First-principles data

Calculations on Co₂GeO₄ (Imma) with r²SCAN+U yield an E_form of -1.31 eV per atom.
With r²SCAN+U, we obtain for PbFeGaO₄ (C2) an E_form of -1.74 eV per atom.
With r2SCAN, we obtain for GdHg₂F₈ (I4̄2m) an E_form of -2.44 eV per atom.
Calculations on Mn4FeCo2Al (P4/nmm) with r2SCAN yield an E_form of -0.20 eV per atom.
Calculations on Cu₂HgSCl₂ (C2/m) with r²SCAN+rVV10 yield an E_form of -0.53 eV per atom.
With r²SCAN+U, we obtain for LiFeO2 (P4/mmm) an E_form of -1.88 eV per atom. In experiments on LiFeO2 (cubic, Fm-3m), the formation enthalpy is -769 kJ/mol (298 K).
With PBE, we obtain for SmRhBi (Pnma) an E_form of -0.72 eV per atom.
Calculations on Mn₂SiTe₄ (P4̄m2) with r²SCAN+rVV10 yield an E_form of -0.30 eV per atom.